Calculated properties

According to HSE06 + transition-state theory with r2SCAN prefactors, an O vacancy holding one H in amorphous In-Ga oxide (In:Ga = 2:1) (mean over sites) (remark: a learned potential made the glass; not checked against measurements; in r2SCAN it would probably ionise first at some sites) has a log10 rate constant (s⁻¹) at 100 °C for transfer of H from metal to oxygen forming OH, lowest-barrier path, charge state +1 of -2.0, a log10 rate constant (s⁻¹) at 250 °C for transfer of H from metal to oxygen forming OH, lowest-barrier path, charge state +1 of 2.3 and a log10 rate constant (s⁻¹) at 400 °C for transfer of H from metal to oxygen forming OH, lowest-barrier path, charge state +1 of 4.8.
According to PBE0-D3(BJ)//ωB97X-D3(BJ), the gas-phase dissociative ionization e⁻ + TeH(NEt2) → TeH + NEt2⁺ (rearranged) + 2 e⁻ (remark: not checked against measurements) has a reaction threshold energy from thermochemistry at 0 K of 6.73 eV.